[r²SCAN+rVV10] interfacial Al in the Cu(111)/two-layer graphene coincidence supercell, one solute atom per 0.66 nm², matched at 12:13 surface cells, rotated by 16.1°, graphene strained by -1.5% and -1.5% (remark: the same calculation in r2SCAN missed its lab check; an idealized interface, with no sites tried inside the graphene): Rice-Wang change in the work of separation per solute atom (negative if embrittling) (solute on the graphene fracture surface) = 3.67 eV, change in the work of separation per area (solute on the graphene fracture surface) = 0.89 J/m²
[RPBE] Si solute at a Σ17 [001](410) symmetric tilt GB in fcc Cu, one solute atom per 0.79 nm² (remark: only its sign in r2SCAN was checked against measurements): Rice-Wang change in the work of separation per solute atom (negative if embrittling) (solute at its most stable site on either fracture surface) = 0.01 eV
[RPBE] Al-substituting S at the [001] symmetric tilt Σ5 (210) grain boundary in CsCl-type NiAl, one solute atom per 0.73 nm² (remark: not checked against measurements): Rice-Wang change in the work of separation per solute atom (negative if embrittling) (solute at its most stable site on either fracture surface) = -1.97 eV
[RPBE] W at the coincidence-site interface formed by Mo(110) and wurtzite-type AlN(0001̄) with N termination, one solute atom per 0.84 nm², matched at 6:5 surface cells, rotated by 19.5°, AlN strained by 1.4% and -0.6% (remark: the same calculation in r2SCAN missed its lab check; an idealized interface, with no sites tried inside the AlN): Rice-Wang change in the work of separation per solute atom (negative if embrittling) (solute on the Mo fracture surface) = 0.02 eV
[r2SCAN] silicon solute at the Σ11[11̄0](113) symmetrical tilt grain boundary in face-centered cubic iridium, one solute atom per 0.86 nm² (remark: only its sign was checked against measurements): Rice-Wang change in the work of separation per solute atom (negative if embrittling) (solute at its most stable site on either fracture surface) = -1.35 eV, change in the work of separation per area (solute at its most stable site on either fracture surface) = -0.25 J/m²
[r2SCAN] S occupying an interfacial Si site in the coincidence-matched Si-terminated CoSi₂(111)/β-Si₃N₄(0001) heterostructure, one solute atom per 0.49 nm², matched at 4:1 surface cells, rotated by 0°, Si3N4 strained by -1.2% and -1.2% (remark: this method missed its lab check; an idealized interface, with no sites tried inside the Si3N4; the fracture surfaces are metastable): Rice-Wang change in the work of separation per solute atom (negative if embrittling) (solute on the CoSi2 fracture surface) = -1.90 eV, change in the work of separation per area (solute on the CoSi2 fracture surface) = -0.62 J/m²
[r2SCAN] interstitial B at the metastable form of the coincidence interface of Al-terminated θ-CuAl2(001) with N-terminated WC-type TaN(0001), one solute atom per 1.08 nm², matched at 3:15 surface cells, rotated by 15°, TaN strained by 0.1% and -3.7% (remark: this method missed its lab check; an idealized interface, with no sites tried inside the TaN; the clean interface may be only metastable; a lower structure may exist; the fracture surfaces are metastable; the conductor would break within itself first): Rice-Wang change in the work of separation per solute atom (negative if embrittling) (solute on the TaN fracture surface) = -2.53 eV, change in the work of separation per area (solute on the TaN fracture surface) = -0.38 J/m²
[RPBE] interstitial N at the coincidence interface of Si-terminated CoSi2(111) with bcc Ta(110), one solute atom per 1.22 nm², matched at 5:8 surface cells, rotated by 24.7°, Ta strained by 0.5% and -1.5% (remark: the same calculation in r2SCAN missed its lab check; an idealized interface, with no sites tried inside the Ta; the conductor would break within itself first): Rice-Wang change in the work of separation per solute atom (negative if embrittling) (solute on the Ta fracture surface) = -0.96 eV
[PBEsol] Ta→Al substitution (Ta in place of Al) at the Σ3 (112)[11̄0] symmetric tilt GB in CsCl-structure RuAl, one solute atom per 0.87 nm² (remark: not checked against measurements): Rice-Wang change in the work of separation per solute atom (negative if embrittling) (solute left where the cleavage finds it) = 0.81 eV
[RPBE] interstitial N at the coincidence interface of Al-terminated θ-CuAl2(001) with TiN(001), one solute atom per 0.72 nm², matched at 1:4 surface cells, rotated by 0°, TiN strained by 0.3% and 0.3% (remark: the same calculation in r2SCAN missed its lab check; an idealized interface, with no sites tried inside the TiN): Rice-Wang change in the work of separation per solute atom (negative if embrittling) (solute on the TiN fracture surface) = 2.02 eV
[r2SCAN] MoSi₂ (C11b), (112)[11̄0] symmetric tilt GB, W on Si site, one solute atom per 0.82 nm² (remark: not checked against measurements): Rice-Wang change in the work of separation per solute atom (negative if embrittling) (solute left where the cleavage finds it) = 0.25 eV, change in the work of separation per area (solute left where the cleavage finds it) = 0.05 J/m², free-surface segregation energy from a substitutional site in bulk MoSi2 (negative if bound) (solute left where the cleavage finds it) = -2.27 eV
[RPBE+D4] interfacial C in the Ir(111)/two-layer graphene coincidence supercell, one solute atom per 0.83 nm², matched at 13:16 surface cells, rotated by 13.9°, graphene strained by -0.5% and -0.5% (remark: the same calculation in r2SCAN missed its lab check; an idealized interface, with no sites tried inside the graphene): Rice-Wang change in the work of separation per solute atom (negative if embrittling) (solute on the graphene fracture surface) = 6.03 eV
[PBEsol] P substituting for Co at the coincidence interface of Si-terminated CoSi2(111) with Si-terminated 3C-SiC(111), one solute atom per 1.10 nm², matched at 9:13 surface cells, rotated by 13.9°, SiC strained by 1.5% and 1.5% (remark: the same calculation in r2SCAN missed its lab check; an idealized interface, with no sites tried inside the SiC): Rice-Wang change in the work of separation per solute atom (negative if embrittling) (solute on the CoSi2 fracture surface) = -1.37 eV
[RPBE] S solute at the Σ5(310)[001] STGB in bcc Mo, one solute atom per 0.78 nm² (remark: only its sign in r2SCAN was checked against measurements): Rice-Wang change in the work of separation per solute atom (negative if embrittling) (solute at its most stable site on either fracture surface) = -2.44 eV
[PBEsol] Mg at the Mo/TiN coincidence phase boundary, (110) plane of Mo against the Ti-terminated (111) plane of TiN, one solute atom per 0.98 nm², matched at 14:13 surface cells, rotated by 0.8°, TiN strained by 0.2% and -2.7% (remark: the same calculation in r2SCAN missed its lab check; an idealized interface, with no sites tried inside the TiN): Rice-Wang change in the work of separation per solute atom (negative if embrittling) (solute on the Mo fracture surface) = -1.25 eV
[PBEsol] Si substituting for Ru at the coincidence interface of RuAl(110) with Si-terminated 3C-SiC(111), one solute atom per 1.64 nm², matched at 13:20 surface cells, rotated by 16.1°, SiC strained by 0.8% and -1.3% (remark: the same calculation in r2SCAN missed its lab check; an idealized interface, with no sites tried inside the SiC): Rice-Wang change in the work of separation per solute atom (negative if embrittling) (solute on the RuAl fracture surface) = -0.84 eV
[RPBE] Al solute at the (101̄1)[12̄10] symmetrical tilt grain boundary in hcp Ru, one solute atom per 0.66 nm² (remark: only its sign in r2SCAN was checked against measurements): Rice-Wang change in the work of separation per solute atom (negative if embrittling) (solute at its most stable site on either fracture surface) = -0.53 eV
[PBEsol] Cl substituting for Si at the coincidence interface of B20 CoSi(001) with bcc Ta(110), one solute atom per 1.15 nm², matched at 6:15 surface cells, rotated by 1°, Ta strained by 2.7% and -3.2% (remark: the same calculation in r2SCAN missed its lab check; an idealized interface, with no sites tried inside the Ta; the interface was relaxed in a higher electronic state; the conductor would break within itself first): Rice-Wang change in the work of separation per solute atom (negative if embrittling) (solute on the CoSi fracture surface) = -2.21 eV
[PBEsol] Cl segregated to the coincidence interface between Rh(111) and TiN(001), one solute atom per 1.00 nm², matched at 16:11 surface cells, rotated by 4.3°, TiN strained by 2.4% and -0.8% (remark: the same calculation in r2SCAN missed its lab check; an idealized interface, with no sites tried inside the TiN): Rice-Wang change in the work of separation per solute atom (negative if embrittling) (solute on the TiN fracture surface) = -3.19 eV
[PBEsol] Mo_Ti at the (011) twin boundary in C54 TiSi₂, one solute atom per 1.13 nm², with a the shortest axis and c the longest (remark: not checked against measurements): Rice-Wang change in the work of separation per solute atom (negative if embrittling) (solute at its most stable site on either fracture surface) = -0.10 eV
[RPBE] Ti substituting for Al at the Σ3 (112)[1-10] symmetric tilt grain boundary in L12 Al3Sc, one solute atom per 1.64 nm² (remark: not checked against measurements; the cut leaves faces that lie above the crystal's plain ones): Rice-Wang change in the work of separation per solute atom (negative if embrittling) (solute left where the cleavage finds it) = 1.02 eV
[RPBE] Sb on the Si sublattice at the Σ3 (111)[11̄0] symmetric tilt GB of CaF2-type NiSi₂, one solute atom per 0.88 nm² (remark: not checked against measurements): Rice-Wang change in the work of separation per solute atom (negative if embrittling) (solute at its most stable site on either fracture surface) = -0.53 eV
[RPBE] sulfur at the coincidence-site-lattice interface between copper (111) and tantalum-terminated rock-salt TaN(111), one solute atom per 0.72 nm², matched at 13:9 surface cells, rotated by 13.9°, TaN strained by -2.3% and -2.3% (remark: the same calculation in r2SCAN missed its lab check; an idealized interface, with no sites tried inside the TaN; the partner has distorted; the conductor would break within itself first): Rice-Wang change in the work of separation per solute atom (negative if embrittling) (solute on the Cu fracture surface) = -0.99 eV
[RPBE] Th at the coherent interface of Ir(111) with Ru(0001), one solute atom per 0.77 nm², matched at 1:1 surface cells, rotated by 0°, Ru strained by 0.5% and 0.5% (remark: the same calculation in r2SCAN missed its lab check; an idealized interface, with no sites tried inside the Ru; the conductor would break within itself first): Rice-Wang change in the work of separation per solute atom (negative if embrittling) (solute on the Ir fracture surface) = -3.81 eV
[RPBE] interfacial Cr in the Cu(111)/Si₃N₄(0001) coincidence interface (beta polymorph of Si₃N₄), one solute atom per 0.50 nm², matched at 9:1 surface cells, rotated by 0°, Si3N4 strained by -0.3% and -0.3% (remark: the same calculation in r2SCAN missed its lab check; an idealized interface, with no sites tried inside the Si3N4; the conductor would break within itself first; the fracture surfaces are metastable; includes a transfer of charge that parted faces wouldn't have): Rice-Wang change in the work of separation per solute atom (negative if embrittling) (solute on the Si3N4 fracture surface) = 0.15 eV
[PBEsol] fcc Rh Σ3(111)[11̄0] symmetrical tilt grain boundary with Co solute, one solute atom per 0.75 nm² (remark: only its sign in r2SCAN was checked against measurements): Rice-Wang change in the work of separation per solute atom (negative if embrittling) (solute left where the cleavage finds it) = 0.04 eV
[r2SCAN] Ti_Si substitutional defect at the (011) twin boundary in MnP-type NiSi, one solute atom per 0.66 nm² (remark: not checked against measurements): Rice-Wang change in the work of separation per solute atom (negative if embrittling) (solute left where the cleavage finds it) = -0.04 eV, change in the work of separation per area (solute left where the cleavage finds it) = -0.01 J/m², free-surface segregation energy from a substitutional site in bulk NiSi (negative if bound) (solute left where the cleavage finds it) = 0.01 eV
[r2SCAN] interstitial F at the Σ5 (310)[001] symmetric tilt grain boundary in θ-CuAl2, one solute atom per 0.91 nm² (remark: not checked against measurements): Rice-Wang change in the work of separation per solute atom (negative if embrittling) (solute left where the cleavage finds it) = -1.40 eV, change in the work of separation per area (solute left where the cleavage finds it) = -0.25 J/m², free-surface segregation energy from an interstitial site in bulk CuAl2 (negative if bound) (solute left where the cleavage finds it) = -1.51 eV
[RPBE] B_i at the Σ5 (310)[001] STGB of CsCl-type RhAl, one solute atom per 0.84 nm² (remark: not checked against measurements): Rice-Wang change in the work of separation per solute atom (negative if embrittling) (solute at its most stable site on either fracture surface) = -0.07 eV
[r2SCAN] Pt segregant at the N-terminated Cu(111)/TiN(111) coincidence interface, one solute atom per 0.66 nm², matched at 4:3 surface cells, rotated by 30°, TiN strained by -2.4% and -2.4% (remark: this method missed its lab check; an idealized interface, with no sites tried inside the TiN): Rice-Wang change in the work of separation per solute atom (negative if embrittling) (solute on the Cu fracture surface) = -0.18 eV, change in the work of separation per area (solute on the Cu fracture surface) = -0.04 J/m²
[RPBE] interfacial Ag in the coincidence cell of Cu(111) on Ta-terminated trigonal Ta₂N(0001), one solute atom per 0.72 nm², matched at 13:9 surface cells, rotated by 13.9°, Ta2N strained by -1.2% and -1.2% (remark: the same calculation in r2SCAN missed its lab check; an idealized interface, with no sites tried inside the Ta2N; the conductor would break within itself first): Rice-Wang change in the work of separation per solute atom (negative if embrittling) (solute on the Cu fracture surface) = -0.30 eV
[PBEsol] N segregated to the coincidence interface between Ir(111) and TiN(001), one solute atom per 1.02 nm², matched at 16:11 surface cells, rotated by 4.3°, TiN strained by 3.6% and 0.3% (remark: the same calculation in r2SCAN missed its lab check; an idealized interface, with no sites tried inside the TiN): Rice-Wang change in the work of separation per solute atom (negative if embrittling) (solute on the Ir fracture surface) = -1.04 eV